Calculated properties

r2SCAN gives an In atom (bonded to 6 O; 2.83 Å from the defect) at an O vacancy holding two H (charge +2; as one H on metal and a hydroxyl; the missing O was bonded to 2 Ga and 1 Zn; nearest metals Ga at 1.8 Å, Zn at 1.9 Å, Ga at 2.8 Å, Ga at 3.2 Å and In at 3.5 Å) in amorphous InGaZnO_x (In/Ga/Zn molar ratio 10/1/1) (remark: not checked against measurements; a learned potential made the glass; without the cell's charged background, about 0.2 eV higher per unit of positive charge; with the core hole its sign may differ) an initial-state In 1s binding energy relative to the average for indium in the defect-free film of -0.47 eV and an In 1s BE shift (initial state only, same atom, defective minus pristine) of 0.40 eV.
r2SCAN predicts that an In atom (neighbours O at 2.15, 2.19, 2.19, 2.24 and 2.38 Å; H at 1.85 Å; nearest metal Ga at 3.10 Å; 1.85 Å from the defect) at an O vacancy holding one H (charge -1; as H on metal; the missing O was bonded to 1 In and 2 Zn; nearest metals Zn at 1.6 Å, Zn at 1.8 Å, In at 1.8 Å, Zn at 2.8 Å and In at 2.9 Å) in amorphous InGaZnO_x (In/Ga/Zn molar ratio 1/1/4) (remark: not checked against measurements; a learned potential made the glass; metals trap two of the electrons, and in HSE06 such forms are almost never as stable as charge +1; without the cell's charged background, about 0.2 eV higher per unit of positive charge; with the core hole its sign may differ) has an initial-state In 1s binding energy relative to the average for indium in the defect-free film of 0.09 eV and an In 1s BE shift (initial state only, same atom, defective minus pristine) of -0.11 eV.